Compound & Symmetry & Theory & Calculated minimum vertical gap between the valence and conduction bands [eV] \\
\hline
double perovskite Ba$_{2}$YSbO$_{6}$ & Fm$\bar{3}$m, cubic & HSE06 & 5.69 \\